When orthorhombic IrO4Ru (Cmmm) is calculated with PBEsol+DMFT, the largest persistent d-electron local moment in the paramagnet is 0.362 μ_B, the maximum instantaneous local moment of a d shell is 1.504 μ_B and the quasiparticle mass renormalization is 1.265.

We ran PBEsol+DMFT on spinel MgO4V2 (Fd-3m) (remark: not the ground state) and found that its largest persistent d-electron local moment in the paramagnet is 1.914 μ_B and its maximum instantaneous local moment of a d shell is 2.134 μ_B.

We ran PBEsol+DMFT on orthorhombic AlMo (Cmmm) and found that its largest persistent d-electron local moment in the paramagnet is 0.088 μ_B, its maximum instantaneous local moment of a d shell is 1.728 μ_B and its quasiparticle mass renormalization is 1.116.

We ran PBEsol+DMFT on Y3RhIn2Al3 (P-62m) and found that its largest persistent d-electron local moment in the paramagnet is 0.029 μ_B, its maximum instantaneous local moment of a d shell is 1.173 μ_B and its quasiparticle mass renormalization is 1.009.

We ran PBEsol+DMFT on triclinic PdPtS8Sn2 (P-1) (+3.6% biaxial strain in the (100) plane) and found that its largest persistent d-electron local moment in the paramagnet is 0.025 μ_B and its maximum instantaneous local moment of a d shell is 0.987 μ_B.

We ran PBEsol+DMFT on tetragonal BaBi2Mn2O (P4/mmm) and found that its largest persistent d-electron local moment in the paramagnet is 3.704 μ_B and its maximum instantaneous local moment of a d shell is 3.855 μ_B.

When cubic Co2NbZn (Fm-3m) (+1.2% biaxial strain in the (001) plane) is calculated with PBEsol+DMFT, the largest persistent d-electron local moment in the paramagnet is 0.387 μ_B, the maximum instantaneous local moment of a d shell is 1.735 μ_B and the quasiparticle mass renormalization is 1.687.

When rhombohedral GaNb2P (R-3m) is calculated with PBEsol+DMFT, the largest persistent d-electron local moment in the paramagnet is 0.068 μ_B, the maximum instantaneous local moment of a d shell is 1.723 μ_B and the quasiparticle mass renormalization is 1.083.